When tetragonal Pd2NiP (I-4, no. 82) is calculated with PBE, the energy of formation is -0.41 eV per atom.
We ran LDA on AlGaP2 (Pmmn) (remark: doubtful) and found that its density of states within about 0.2 eV of the Fermi level is 0.453 states/eV per atom.
When orthorhombic Se (Pmma, no. 51) ((010) plane strained biaxially by +1.5%, remaining dimensions unchanged) is calculated with PBEsol (remark: doubtful), the energy relative to the unstrained cell is 3.668 meV/atom.
We ran SevenNet-0 (machine-learned potential) on tetragonal BaSr2Hf3O9 (P4/mmm, no. 123) and found that its volume is 14.4 Å³ per atom.
We ran LAK on Mo4Se5S3 (Cm) (-0.5% uniaxial strain along [010]) (remark: doubtful) and found that its mean electron mass is 0.65 electron masses.
We ran PBEsol on a freestanding sheet of PtSSe (in-plane strain: +0.8%, biaxial) (remark: without LO-TO splitting) and found that its top optical phonon is 317 cm⁻¹.
When a freestanding sheet of MgZnPI (+3% in-plane uniaxial strain perpendicular to the shortest lattice vector) is calculated with LDA (remark: doubtful), the ionization potential is 3.33 eV.
Measurements on ZnS (sphalerite, F-43m) at ambient pressure find a band gap of 3.6 eV. We ran HSE06 on 15R-ZnS (at a pressure of 9 GPa) and found that its computed smallest direct gap is 3.949 eV.